Task: estimate the r2SCAN result for HoLuS$_{3}$ (R32).
Answer: volume 24.4 Å³ per atom

Task: estimate the r²SCAN+rVV10 result for BiMg$_{2}$O$_{2}$(PO$_{4}$) (Cmcm).
Answer: net moment 0.00 μB per atom